Crystal & System & Method & F-S separation at the saddle point (bond broken in the reaction) [Å] & Lower-bound estimate of the imaginary harmonic frequency at the transition state [1/cm] \\
\hline
clean Ta(110) & etch step SF6(g) → F (on 2 Ta) + 4 F (each on 3 Ta) + SF (on 4 Ta) (SF6 breaking its S-F bond), surface area of 1.23 nm² per cell & r2SCAN+rVV10 & 1.66 & 163 \\